Q: What does r²SCAN give for hexagonal Ti in P63/mmc (in tension along [0001], other stresses relaxed) (remark: in r2SCAN the structure is unstable, or nearly so, even before it's strained)?
A: The interatomic distance for the most elongated Ti–Ti neighbor pair under 27.5% tensile strain is 3.352 Å, the interatomic distance for the most elongated Ti–Ti neighbor pair under 30% tensile strain is 3.401 Å, the interatomic distance for the most elongated Ti–Ti neighbor pair under 32.5% tensile strain is 3.451 Å, the interatomic distance for the most elongated Ti–Ti neighbor pair under 35% tensile strain is 3.501 Å, the interatomic distance for the most elongated Ti–Ti neighbor pair under 37.5% tensile strain is 3.552 Å and the interatomic distance for the most elongated Ti–Ti neighbor pair under 40% tensile strain is 3.603 Å.